DFT results

Calculations on Li2Ru2Ge2B [I4/mmm, #139] with r2SCAN, for its lowest face yield a surface energy γ of 0.32 J m-2 and an electron work function of 3.10 eV.
With r2SCAN+D3, for its lowest face, we obtain for CNCl [Pmmn] a surface energy γ of 0.08 J m-2 and an ionisation potential (IP) of the facet of 8.00 eV.